{"compound": "Sn4La3", "space_group": "Cmcm, no. 63", "system": "r2SCAN-relaxed structure, a < b < c", "method": "HSE06 + Boltzmann transport with a constant mean free path", "remark": "the same calculation in r2SCAN missed its lab check", "effective carrier density derived from the magnitude of the averaged Hall coefficient at 295 K [×10²² cm⁻³]": 0.640, "ratio of Hall mobility to mean free path (in nm) at 295 K [cm² V⁻¹ s⁻¹]": 2.58}
{"compound": "OsLu3", "space_group": "Pnma, no. 62", "system": "after r2SCAN structural relaxation, unit cell with c < a < b", "method": "r²SCAN+SOC + Boltzmann transport with a constant mean free path", "remark": "the same calculation in r2SCAN missed its lab check", "effective carrier density derived from the magnitude of the averaged Hall coefficient at 295 K [×10²² cm⁻³]": 0.704, "ratio of Hall mobility to mean free path (in nm) at 295 K [cm² V⁻¹ s⁻¹]": 2.25}
{"compound": "InPtCa", "space_group": "Pnma, no. 62", "system": "r²SCAN meta-GGA geometry, axes labelled c, a, b from longest to shortest", "method": "HSE06 + Boltzmann transport with a constant mean free path", "remark": "the same calculation in r2SCAN missed its lab check; so anisotropic that a polycrystal's value can lie far from the mean", "effective carrier density derived from the magnitude of the averaged Hall coefficient at 295 K [×10²² cm⁻³]": 5.11, "ratio of Hall mobility to mean free path (in nm) at 295 K [cm² V⁻¹ s⁻¹]": 0.738}
{"compound": "AlHf3N", "space_group": "Cmcm, no. 63", "system": "r2SCAN-optimized geometry with lattice parameters a < c < b", "method": "HSE06 + Boltzmann transport with a constant mean free path", "remark": "the same calculation in r2SCAN missed its lab check; so anisotropic that a polycrystal's value can lie far from the mean", "effective carrier density derived from the magnitude of the averaged Hall coefficient at 295 K [×10²² cm⁻³]": 1.15, "ratio of Hall mobility to mean free path (in nm) at 295 K [cm² V⁻¹ s⁻¹]": 3.46}
{"compound": "Nb2CAs MAX phase", "space_group": "P63/mmc", "system": "r2SCAN structure", "method": "r²SCAN+SOC + Boltzmann transport with a constant mean free path", "remark": "the same calculation in r2SCAN missed its lab check", "effective carrier density derived from the magnitude of the averaged Hall coefficient at 295 K [×10²² cm⁻³]": 6.82, "ratio of Hall mobility to mean free path (in nm) at 295 K [cm² V⁻¹ s⁻¹]": 0.714}
{"compound": "Ta4N5", "space_group": "I4/m, no. 87", "system": "cell and coordinates from the r²SCAN meta-GGA", "method": "r²SCAN + Boltzmann transport with a constant mean free path", "remark": "this method missed its lab check; so anisotropic that a polycrystal's value can lie far from the mean", "effective carrier density derived from the magnitude of the averaged Hall coefficient at 295 K [×10²² cm⁻³]": 1.00}
{"compound": "Lu8Te", "space_group": "P-62m", "system": "r2SCAN structure", "method": "r²SCAN+SOC + Boltzmann transport with a constant mean free path", "remark": "the same calculation in r2SCAN missed its lab check; so anisotropic that a polycrystal's value can lie far from the mean", "effective carrier density derived from the magnitude of the averaged Hall coefficient at 295 K [×10²² cm⁻³]": 2.05, "ratio of Hall mobility to mean free path (in nm) at 295 K [cm² V⁻¹ s⁻¹]": 1.35}
{"compound": "CaPd2As2", "space_group": "I4/mmm", "system": "r2SCAN structure", "method": "LAK + Boltzmann transport with a constant mean free path", "remark": "the same calculation in r2SCAN missed its lab check", "effective carrier density derived from the magnitude of the averaged Hall coefficient at 295 K [×10²² cm⁻³]": 17.5, "ratio of Hall mobility to mean free path (in nm) at 295 K [cm² V⁻¹ s⁻¹]": 0.248}
{"compound": "PtScGe", "space_group": "Pnma, no. 62", "system": "r²SCAN meta-GGA geometry, axes labelled c, a, b from longest to shortest", "method": "r²SCAN+SOC + Boltzmann transport with a constant mean free path", "remark": "the same calculation in r2SCAN missed its lab check; so anisotropic that a polycrystal's value can lie far from the mean", "effective carrier density derived from the magnitude of the averaged Hall coefficient at 295 K [×10²² cm⁻³]": 2.51, "ratio of Hall mobility to mean free path (in nm) at 295 K [cm² V⁻¹ s⁻¹]": 1.30}
{"compound": "CdCu2Zr", "space_group": "Fm-3m, no. 225", "system": "cell and coordinates from the r²SCAN meta-GGA", "method": "HSE06 + Boltzmann transport with a constant mean free path", "remark": "the same calculation in r2SCAN missed its lab check", "effective carrier density derived from the magnitude of the averaged Hall coefficient at 295 K [×10²² cm⁻³]": 1.51, "ratio of Hall mobility to mean free path (in nm) at 295 K [cm² V⁻¹ s⁻¹]": 2.38}
{"compound": "Zr5SiSb3", "space_group": "P63/mcm", "system": "r2SCAN structure", "method": "LAK + Boltzmann transport with a constant mean free path", "remark": "the same calculation in r2SCAN missed its lab check", "effective carrier density derived from the magnitude of the averaged Hall coefficient at 295 K [×10²² cm⁻³]": 0.402, "ratio of Hall mobility to mean free path (in nm) at 295 K [cm² V⁻¹ s⁻¹]": 5.53}
{"compound": "Ir3Zr5", "space_group": "P63/mcm, no. 193", "system": "cell and coordinates from the r²SCAN meta-GGA", "method": "LAK + Boltzmann transport with a constant mean free path", "remark": "the same calculation in r2SCAN missed its lab check; so anisotropic that a polycrystal's value can lie far from the mean", "effective carrier density derived from the magnitude of the averaged Hall coefficient at 295 K [×10²² cm⁻³]": 1.52, "ratio of Hall mobility to mean free path (in nm) at 295 K [cm² V⁻¹ s⁻¹]": 2.17}
{"compound": "Nb2La3N6", "space_group": "I4/mmm, no. 139", "system": "cell and coordinates from the r²SCAN meta-GGA", "method": "LAK + Boltzmann transport with a constant mean free path", "remark": "the same calculation in r2SCAN missed its lab check; so anisotropic that a polycrystal's value can lie far from the mean; numerically unsure, as it hardly conducts in one direction", "effective carrier density derived from the magnitude of the averaged Hall coefficient at 295 K [×10²² cm⁻³]": 0.390}
{"compound": "In2IrLi", "space_group": "Fm-3m, no. 225", "system": "cell and coordinates from the r²SCAN meta-GGA", "method": "PBEsol + Boltzmann transport with a constant mean free path", "remark": "the same calculation in r2SCAN missed its lab check", "effective carrier density derived from the magnitude of the averaged Hall coefficient at 295 K [×10²² cm⁻³]": 8.92, "ratio of Hall mobility to mean free path (in nm) at 295 K [cm² V⁻¹ s⁻¹]": 0.718}
{"compound": "L12 Pt3Ag", "space_group": "Pm-3m", "system": "r2SCAN structure", "method": "PBEsol + Boltzmann transport with a constant mean free path", "remark": "the same calculation in r2SCAN missed its lab check", "effective carrier density derived from the magnitude of the averaged Hall coefficient at 295 K [×10²² cm⁻³]": 9.31, "ratio of Hall mobility to mean free path (in nm) at 295 K [cm² V⁻¹ s⁻¹]": 0.979}